According to r2SCAN with semicore states, a Zn atom (bonded to 4 O at 1.91 to 2.14 Å) in amorphous In-Zn oxide (In:Zn = 2:1) (defect-free, quenched sample 8) (remark: such values missed their lab check; a learned potential made the glass) has a nuclear quadrupole coupling constant C_Q of ⁶⁷Zn of 23.8 MHz.
At the TASK on r2SCAN+rVV10 geometries level, 2H-MoSe2 (P63/mmc) with Re on 4.17% of the Mo sites (6.7×10²⁰ cm⁻³) (bulk layered crystal, periodic array of neutral dopants, at the undoped r2SCAN+rVV10 lattice, no spin-orbit coupling) (remark: not checked against measurements) shows an energy of the electron valley a fraction 0.25 from K toward H, referenced to the CBM, undoped host of 0.032 eV, a doping-induced change in the energy of the conduction valley at 0.25 of the way along K→H relative to the CBM of -0.007 eV, a depth of the K valence valley below the VBM, undoped host of 0.330 eV and a change on doping of the energy by which the K valence valley sits below EV of -0.002 eV.
At the r²SCAN level, a Ga atom (bonded to 4 O; 3.10 Å from the defect) at an O vacancy (charge +2; the missing O was bonded to 3 Ga; nearest metals Ga at 1.9 Å, Ga at 2.1 Å, Ga at 2.4 Å, Ga at 3.1 Å and In at 3.3 Å) in amorphous InGaO_x (In/Ga = 1/2) (remark: not checked against measurements; a learned potential made the glass; without the cell's charged background, about 0.2 eV higher per unit of positive charge; with the core hole its sign may differ) shows an initial-state Ga 1s core-level binding energy shift relative to the Ga average in the defect-free film of 0.09 eV and an initial-state ΔBE(Ga 1s) vs. the same atom without the defect of 0.11 eV.
At the HSE06 ΔSCF on r2SCAN geometries level, a defect pair of a Nb atom occupying a Hf lattice site and F at an interstitial site (Nb_Hf–F_i) in m-HfO2 (charge 0, atom: Nb with 7 O at 1.90 to 2.26 Å, part of the defect) (remark: such values missed their lab check, which had only other elements) shows a Nb 3d core-level binding energy shift relative to substitutional Nb on the Hf site in charge state +1 of -0.32 eV.
According to LAK on r2SCAN geometries, an O atom (bonded to 3 In at 2.03 to 2.11 Å) (the lower in coupling of 2 such) in amorphous In-Ga oxide (In:Ga = 2:1) (defect-free, quenched sample 7) (remark: such values missed their lab check; a learned potential made the glass) has an electric quadrupole coupling constant C_Q of the O-17 nucleus of 3.95 MHz.
At the DD-PBE0 on r2SCAN geometries level, a single Co interstitial in H-free a-SiOC containing 9% C (q = 0, ensemble mean over amorphous models, lowest-energy site in each) (remark: not checked against measurements; the glass is a bond-switching model; this method may prefer other sites) shows a solution energy referenced to the isolated Co atom of -1.43 eV.
According to DD-PBE0 on HSE06 geometries, a defect pair of a Cl atom occupying an O lattice site and a N atom occupying an O lattice site (ClO–NO) in monoclinic ZrO2 in P2_1/c (defect charge +3, S = 1/2, O positions (3 × Zr, d_avg = 2.09 Å) and (3 × Zr, d_avg = 2.09 Å), ~C1 point symmetry) has a sum of Cl atomic spin populations of 0.01 electrons, a sum of N atomic spin populations of 0.76 electrons, a sum of O atomic spin populations of 0.23 electrons and a sum of Zr atomic spin populations of 0.01 electrons.
According to LAK on r2SCAN geometries, an In atom (neighbours O at 2.06, 2.11, 2.16, 2.17 and 2.33 Å; nearest metal Ga at 3.11 Å; 4.69 Å from the defect) at an O vacancy holding one H (charge 0; as H on metal; the missing O was bonded to 2 Ga and 2 Zn; nearest metals Zn at 2.0 Å, Zn at 2.1 Å, Ga at 2.1 Å, Ga at 2.3 Å and Zn at 3.1 Å) in amorphous indium gallium zinc oxide with an atomic ratio of In:Ga:Zn = 1:3:6 (remark: a learned potential made the glass; this form is never the stable one in HSE06) has a s contribution to the local spin moment in the PAW sphere of 0.004 electrons, a p component of the local spin magnetization in the PAW sphere of 0.003 electrons and a nd↑ − nd↓ in the atom's PAW sphere of 0.001 electrons.
According to RPBE on rescaled r2SCAN geometries, a free-standing 1.2 nm diameter [2-1-10] nanowire of Pd2Al3 in P-3m1 (periodic Al18Pd12 cell of 30 atoms, current parallel to the wire, at 300 K) (remark: not checked against measurements) has a ballistic conductance at -0.2 eV relative to the Fermi level of 7.84 G₀, a ballistic conductance at -0.1 eV relative to the Fermi level of 6.92 G₀, a ballistic conductance at +0.1 eV relative to the Fermi level of 8.05 G₀ and a ballistic conductance at +0.2 eV relative to the Fermi level of 7.55 G₀.
According to r2SCAN+rVV10, the reaction O-H* + InMe3 → O-InMe2* + CH4 (first ligand exchange) on Ge(100)-(2×1) with one OH and one H per dimer, all OH on the same side of the dimer row (lateral cell area of 1.28 nm²) (remark: not checked against measurements) has an E_ads before reaction (negative = bound) of -1.08 eV, an energy of the separated products relative to the separated reactants of -1.75 eV, a reaction energy from separated reactants to adsorbed products, before desorption of -1.94 eV and an energy of desorption of the gaseous product of 0.19 eV.
According to dielectric-dependent r2SCAN hybrid on r2SCAN geometries, interstitial He at the C core of the basal 30° Shockley partial in SiC in P6_3mc (4H polytype, Burgers vector 1/3⟨1-100⟩, line along ⟨11-20⟩, glide plane (0001), core structure: glide set, with its core atoms paired along the line, one defect per 12.3 Å of line) (remark: the same calculation in r2SCAN missed its lab check in Si) has a binding energy to the dislocation in charge state 0 (positive = attractive) of 1.29 eV.
At the r2SCAN-D4//ωB97X-D3(BJ) level, the reactant complex for gas-phase oxidative addition of HI to IrCl(CO)2 to give IrHClI(CO)2 (total electron spin 0) (remark: not checked against measurements) shows an enthalpy relative to the separated reactants at 298 K of -63.2 kJ mol⁻¹.